β-Si3N4, Tc incorporated on the Si sublattice (TcSi), charge +2, spin 1/2, about Cs symmetry, nucleus: N with 2 Si at 1.78 to 1.81 Å and 1 Tc at 1.82 Å, 1.82 Å from the atom with the most spin, mean of 2 alike
functional: HSE06
isotropic ¹⁴N hyperfine coupling a: -3.97 MHz
axial ¹⁴N hyperfine coupling b (A∥ = a + 2b): 1.98 MHz
quadrupole coupling eQVzz/h of ¹⁴N: 0.85 MHz
field-gradient asymmetry η: 0.40
net spin on the atom (in its Voronoi cell): 0.005 electrons
net s spin on the atom (in its PAW sphere): -0.002 electrons

h-BN, B-H pair (B_N–H_i), at the measured lattice, charge 0, spin 1/2, about Cs symmetry, nucleus: N with 3 B at 1.43 to 1.46 Å, 2.66 Å from the atom with the most spin, mean of 2 alike
functional: PBEsol on HSE06 geometries
isotropic ¹⁴N hyperfine coupling a: 2.03 MHz
axial ¹⁴N hyperfine coupling b (A∥ = a + 2b): 1.64 MHz
quadrupole coupling eQVzz/h of ¹⁴N: 0.40 MHz
net spin on the atom (in its Voronoi cell): 0.022 electrons

wurtzite AlN, Os incorporated on the Al sublattice (OsAl), charge +2, spin 1/2, about Cs symmetry, nucleus: N with 3 Al at 1.95 to 1.96 Å and 1 Os at 2.01 Å, 2.01 Å from the atom with the most spin
functional: HSE06
isotropic ¹⁴N hyperfine coupling a: -0.28 MHz
axial ¹⁴N hyperfine coupling b (A∥ = a + 2b): 3.65 MHz
quadrupole coupling eQVzz/h of ¹⁴N: 2.61 MHz
field-gradient asymmetry η: 0.52
net spin on the atom (in its Voronoi cell): 0.054 electrons
net p spin on the atom (in its PAW sphere): 0.030 electrons

wurtzite GaN (P63mc, hexagonal), Ir in an interstitial position (Ir_i), charge 0, spin 1/2, about Cs symmetry, nucleus: N with 4 Ga at 1.91 to 2.06 Å and 1 Ir at 2.44 Å, 2.44 Å from the atom with the most spin
functional: r²SCAN on HSE06 geometries
remark: in a test radical the isotropic part was over 25% off the all-electron value
isotropic ¹⁴N hyperfine coupling a: 4.33 MHz
axial ¹⁴N hyperfine coupling b (A∥ = a + 2b): 2.75 MHz